Computed values

[HSE06 on r2SCAN geometries] low-density amorphous InGaZnO₄ (5.53 g/cm³), O atom (bonded to 1 In, 1 Ga and 2 Zn at 1.86 to 2.25 Å), defect-free, melt-quenched sample 6 (remark: such values missed their lab check; a learned potential made the glass; the sign means little, as η is near 1): ¹⁷O NMR quadrupolar coupling parameter C_Q = 3.21 MHz